Calculated properties

interstitial C at the (101) twin boundary in C54 TiSi2, 1.24 solute atoms per nm², with a the shortest axis and c the longest / RPBE (remark: not checked against measurements) / segregation energy from the same sort of site in bulk TiSi₂ (negative if bound) at the most stable site -1.00 eV